| Compound | Space group | System | measured | Method | Remark | Result |
|---|---|---|---|---|---|---|
| LaZnSn | P63/mmc | - | - | r²SCAN+rVV10 | - | heat of formation -0.78 eV/atom |
| β-hafnium nitride iodide | - | - | - | HSE06+D3 | - | calculated smallest direct gap 3.05 eV; theoretical density 8.97 g/cm^3; decomposition energy (negative if stable) -102 meV per atom |
| Hg3AsS4Cl | P63mc | - | - | vdW-DF3-opt2 | - | heat of formation -0.28 eV/atom |
| lithium thallium iodide (LiTlI2) | I4/mcm | - | - | r²SCAN+rVV10 | - | mean atomic volume 32.9 Å^3/atom |
| TlSb(AsO4)2 | P-3 | - | - | HSE06 | - | calculated smallest direct gap 4.54 eV |
| hafnium copper silicide (HfCuSi2) | P4/nmm | - | - | PBEsol | - | room-temperature resistivity 19.6 μΩ-cm |
| α-GeSe | Pnma | - | - | r²SCAN+rVV10 | - | mean effective mass m* of the heavier charge carrier 1.03 m0 |
| intermetallic Li4BaAl | P-3m1 | - | - | r2SCAN | - | net spin moment 0.05 μ_B/atom |
| RbAuBr2Cl | C2/m | - | - | r²SCAN+rVV10 with independent particles and HSE06's gap, where absorption reaches 1 per μm | by direct transitions alone, 0.09 eV above the indirect gap | threshold energy hν for an absorption coefficient of 1 per micron 0.84 eV |
| MgTa2O3N2 | C2/m | - | - | r2SCAN | - | theoretical density 8.03 g/cm^3 |
| Hg2AsCl | Pmma | - | - | HSE06 | - | calculated smallest direct gap 1.03 eV |
| bismuth cadmium sulfide (Bi2CdS4) | C2/m | - | - | r²SCAN+D4 | - | mean atomic volume 24.5 Å^3/atom |
| MgB8O6 | P-3 | - | - | r2SCAN | - | mean atomic volume 9.9 Å^3/atom |
| magnesium hafnium niobium nitride (MgHfNb2N4) | P-3m1 | - | - | r2SCAN | - | mean atomic volume 10.8 Å^3/atom |
| barium bismuth telluride (BaBi7Te2) | R-3m | - | - | r²SCAN+rVV10, from the optical spectrum | - | Drude plasma frequency 2.51 eV |
| potassium sodium gold phosphide (K3NaAu2P2) | Pm | start: r²SCAN | - | GW (G₀W₀@r²SCAN) | - | calculated bandgap energy 1.59 eV |
| CaPdSn | F-43m | - | - | r2SCAN | - | theoretical density 5.97 g/cm^3; decomposition energy (negative if stable) 183 meV per atom; cohesive energy per atom 3.81 eV/atom; D(E_F) 0.79 per eV per atom |
| intermetallic NaAu4Zn2 | I4/mmm | - | - | r2SCAN | - | mean atomic volume 17.7 Å^3/atom |
| MgAlGe | P4/nmm | wavelength: 250, thickness: 10 | - | PBEsol, from the optical spectrum | - | Drude plasma frequency 6.97 eV |
| cubic antiperovskite MgNi3C | - | - | - | r2SCAN | the magnetic order is undecided | net spin moment 0.11 μ_B/atom |
| LiGeBr3 | R-3 | - | - | r²SCAN+rVV10 | - | pressure dependence of the mean index of refraction d⟨n⟩/dP 130.70 10⁻³ per GPa; largest stress-optical coefficient 82.57 per TPa; maximum acousto-optical figure of merit n⁶p²/(ρv³) for longitudinal sound waves 436.8 10⁻¹⁵ s³/kg; largest Brillouin scattering figure of merit n⁷p²/ρv 5357.7 10⁻⁹ m² s/kg |
| intermetallic LaNi2 | I41/amd | - | LaNi2 (phase not stated): band gap = 0 eV (a metal, no gap) | r2SCAN | - | calculated bandgap energy 0.00 eV |
| MgZn5O6 | P3m1 | - | - | HSE06 | - | calculated smallest direct gap 2.77 eV |
| thallium silver gallium telluride (TlAg2GaTe4) | I-4 | - | - | HSE06 | - | calculated bandgap energy 0.61 eV |
| zinc zirconate | R3c | - | - | r2SCAN | - | maximum thickness-extensional electromechanical coupling k_t² 4.4 %; piezoelectric charge coefficient d_33 along the direction of its maximum 5.4 pC/N; maximum longitudinal piezoelectric stress coefficient 1.93 C/m2; maximum effective transverse piezoelectric coefficient e31,f 1.47 C/m2; maximum longitudinal piezoelectric voltage coefficient 19.8 mV m/N; max. harvester FoM e31,f²/ε 6.2 GPa |
| intermetallic PrPd2In | Fm-3m | - | - | r2SCAN | 4f levels left out | calculated bandgap energy 0.00 eV |
| lithium bismuth telluride (Li4Bi2Te) | I4/mmm | - | - | optB86b-vdW | - | heat of formation -0.62 eV/atom |
| Rb2GeIBr3 | Cm | - | - | r2SCAN | without LO-TO splitting | top zone-centre optical mode 135 cm-1 |
| intermetallic Ba4CdGa | P4/mmm | - | - | r2SCAN | - | heat of formation -0.29 eV/atom |
| lithium platinum oxide (Li8PtO6) | R-3 | - | - | r2SCAN | - | theoretical density 4.59 g/cm^3; decomposition energy (negative if stable) -9 meV per atom; cohesive energy per atom 4.15 eV/atom |
| Ti3RhH | P42/mmc | - | - | r²SCAN+rVV10 | - | theoretical density 6.35 g/cm^3; decomposition energy (negative if stable) 130 meV per atom; cohesive energy per atom 5.01 eV/atom; D(E_F) 0.77 per eV per atom |
| antimony sulfoiodide | P3m1 | - | SbSI (phase not stated): band gap = 2.0 eV (approximate value) | G0W0 with spin-orbit coupling | - | calculated bandgap energy 1.62 eV |